Simulation summary

With RPBE on rescaled r2SCAN geometries, we obtain for cleavage through a sheet of Ga on Mo sites in the (100) plane of Mo (space group Im-3m) (2.52 Ga per nm² or 1 per 4 primitive cells of the plane, neutral cell, cut between atomic planes 1.58 Å apart) (remark: not checked against measurements; may be of another magnetic state) a relaxed work of separation W_sep (both surfaces combined) of 5.25 J/m².